DFT results

Within r²SCAN, Ti3AlB4 (Pmmm) is found to have an interband ε2 (0.5 eV) of 52, an interband ε2 (0.75 eV) of 44, an interband ε2 (1 eV) of 33, an interband ε2 (1.25 eV) of 23, an interband ε2 (1.5 eV) of 22 and an interband ε2 (2 eV) of 20.